Calculated properties

1. ZnHfZrN3 (zinc hafnium zirconium nitride) in R3m: r2SCAN meta-GGA (remark: the magnetic order is undecided) magnetic moment 0.14 μB per atom
2. NaCuO (sodium copper oxide) in Cmme: HSE06 hybrid DFT magnetic moment 0.00 μB per atom
3. PbAc2Th2O6 (lead actinium thorium oxide) in I4/mmm: DFT (PBEsol) magnetic moment 0.00 μB per atom
4. AlSBr in Pca21: r2SCAN+rVV10 magnetic moment 0.00 μB per atom
5. CaIrH6 (calcium iridium hydride) in R3m: r2SCAN meta-GGA (remark: the magnetic order is undecided) magnetic moment 0.12 μB per atom
6. SrBe2 in P6/mmm: DFT (PBE) magnetic moment 0.00 μB per atom
7. Ga4P3SCl in Pmn21: r2SCAN+D4 magnetic moment 0.00 μB per atom
8. Zr5CdP4 (zirconium cadmium phosphide) in P-3m1: r2SCAN meta-GGA magnetic moment 0.00 μB per atom
9. CsRbSeO4 in P3m1: r2SCAN meta-GGA magnetic moment 0.00 μB per atom
10. Li3MgPt2Ge2 in R3m: DFT (PBEsol) magnetic moment 0.00 μB per atom
11. HfWB2 (hafnium tungsten boride) in Amm2: r2SCAN meta-GGA magnetic moment 0.00 μB per atom
12. Ra-Pt-Au compound Ra2PtAu in Amm2: r2SCAN meta-GGA magnetic moment 0.00 μB per atom
13. K7Nb6SbO21 in R-3m: r2SCAN meta-GGA magnetic moment 0.00 μB per atom
14. Nb2MoB2 (niobium molybdenum boride) in P4/mbm: r2SCAN meta-GGA magnetic moment 0.00 μB per atom
15. Ca-Ni-Zn compound CaNiZn2 in Cmcm: r2SCAN meta-GGA magnetic moment 0.00 μB per atom
16. Nb4AlGeC2 in P-6m2: r2SCAN meta-GGA magnetic moment 0.00 μB per atom